First-principles data

At the RPBE//rev-vdW-DF2 level, CO2* decomposition into CO* and O* on rhodium (111) precovered with 9.9 CO nm⁻² (A = 1.01 nm²) (remark: the barrier may be too high, as the path starts above the reactants' lowest state; the reactant is unbound in this method, so this means little) shows an ETS − EIS, with the adsorbed reactant as initial state of 1.95 eV.
According to optB88-vdW//rev-vdW-DF2, the reaction RuO(PhEt)* → Ru(PhEt)* + O* on Ru(0001) (PhEt: ethylbenzene) (remark: the same calculation in rev-vdW-DF2 missed its lab check) has an ETS − EIS, with the adsorbed reactant as initial state of 0.14 eV.